DFT results

rocksalt CsF (1 1 0) surface, 17.1 Å slab by PET-MAD-S 1.6 (machine-learned potential) → surface energy per unit area 0.3 J m⁻²
NiPdSi2 (0 0 1) surface [No. 11], 11.7 Å slab by DFT (PBEsol) → surface energy per unit area 1.9 J m⁻²
ordered Ga0.2Al0.8As (1 0 0) surface [No. 82], 9.0 Å slab by DFT (PBEsol) → surface energy per unit area 1.2 J m⁻²
Ge2PbSn (1 0 0) surface [No. 31], 8.8 Å slab by SevenNet-l3i5 (machine-learned potential) → surface energy per unit area 0.4 J m⁻²
AlAsGaN (11-20) surface [No. 156], 3.6 Å slab by MACE-MPA-0 (machine-learned potential) → surface energy per unit area 0.3 J m⁻²
4H-Ag [P63/mmc], (0001) surface, 16.3 Å film by PET-OMat-S (machine-learned potential) → surface energy per unit area 0.7 J m⁻²; vs expt.: Ag (Fm-3m): mean surface energy 1.14 J/m² (crystal-vapor)
cubic CTa (1 1 0) surface, 4.8 Å slab by DFT (PBE) → surface energy per unit area 3.4 J m⁻²; vs expt.: CTa (phase not stated): mean surface energy 1.29 J/m² (1373 K)
MoP2 (1 0 0) surface [No. 12], 11.1 Å slab by PET-OMAD-S (machine-learned potential) → surface energy per unit area 1.7 J m⁻²